Calculated properties

DFT-r2SCAN predicts that LiAg$_2$Al (No. 225) (structure optimized with r2SCAN) has a Fermi velocity averaged over the Fermi surface of 13.1 ×10⁵ m/s.